{"compound": "In7AgSi4F24", "space_group": "P-43m, cubic", "method": "PBE0", "ρ_calc [g/cc]": 3.97, "formation energy ΔE_cp relative to the most competing phases [meV/atom]": 42}
{"compound": "Ni3SrGe2", "space_group": "P6_3/mmc, hexagonal", "system": "(0001) slab, NSP calculation", "method": "DFT-r2SCAN", "work function Φ [eV]": 2.48}
{"compound": "Al2MgSc", "space_group": "P4/mmm, tetragonal", "method": "BEEF-vdW", "average volume per atom [Å³ per atom]": 18.8}
{"compound": "AgHf15Si16", "space_group": "Cm, monoclinic", "system": "dilute-limit Ag incorporation", "method": "DFT-r2SCAN", "remark": "with the Ag on Si", "solution energy E_sol of the solute [eV]": 1.12, "dopant solution enthalpy ΔH_sol at the solid solubility limit [eV]": 1.12, "impurity relaxation volume Ω_rel [Å3]": 7.9, "binding energy of the impurity-vacancy pair [eV]": -0.36}
{"compound": "Cd4GeS6 (cadmium thiogermanate)", "space_group": "Cc, monoclinic", "method": "DFT-r2SCAN", "ρ_calc [g/cc]": 4.53, "formation energy ΔE_cp relative to the most competing phases [meV/atom]": 1, "cohesive energy of the solid [eV per atom]": 3.04, "measured": "density 4.57 g/cm³ (monoclinic)"}
{"compound": "Zn2HgMgS4", "space_group": "I-42m, tetragonal", "method": "DFT-r2SCAN", "average volume per atom [Å³ per atom]": 21.8}
{"compound": "K3Mn2F7", "space_group": "I4/mmm", "method": "r2SCAN+U+rVV10", "shear elastic modulus [GPa]": 26, "Young modulus [GPa]": 67}
{"compound": "PdCa3N", "space_group": "Pnma, orthorhombic", "method": "DFT-r2SCAN", "ρ_calc [g/cc]": 3.69, "formation energy ΔE_cp relative to the most competing phases [meV/atom]": 46, "cohesive energy of the solid [eV per atom]": 3.79, "electronic DOS g(E_F) [per eV per atom]": 0.47}
{"compound": "Mg3NF3", "space_group": "Pm-3m, cubic", "method": "r2SCAN, under hydrostatic pressure", "B (hydrostatic compression) [GPa]": 119}
{"compound": "GaNb4B", "space_group": "P4/mcc, tetragonal", "method": "DFT-r2SCAN", "bulk modulus B_0 [GPa]": 197}
{"compound": "CuPt-ordered AlGaAs2", "space_group": "R3m, rhombohedral", "method": "HSE06+D3", "calculated smallest direct band-gap energy E_g,dir [eV]": 1.93, "ρ_calc [g/cc]": 4.63, "formation energy ΔE_cp relative to the most competing phases [meV/atom]": 4}
{"compound": "Ga2Sr3O6", "space_group": "I4/mmm, tetragonal", "system": "palladium at the gallium position", "method": "the study of a defect (r2SCAN, against HSE06's band edges)", "defect formation energy (DFE) with E_F at the center of the band gap, under defect-favoring growth conditions [eV]": 0.81}
{"compound": "NaLaSn", "space_group": "P63/mmc", "method": "r2SCANh", "ρ_calc [g/cc]": 5.09, "formation energy ΔE_cp relative to the most competing phases [meV/atom]": -48}
{"compound": "rutile titanium dioxide", "space_group": "P4_2/mnm, tetragonal", "method": "G₀W₀@r2SCAN", "calculated smallest vertical QP gap minus fundamental QP gap (G₀W₀ without e–h interaction) [eV]": 0.03}
{"compound": "SnAl8Ge7O28", "space_group": "P1, triclinic", "method": "DFT-HSE06", "average volume per atom [Å³ per atom]": 11.7}
{"compound": "Ba3Sr4O7", "space_group": "Immm", "system": "(107) surface", "method": "r2SCAN+rVV10", "electron affinity (semilocal DFT) [eV]": 0.62, "ionisation energy I at the semilocal level [eV]": 3.42}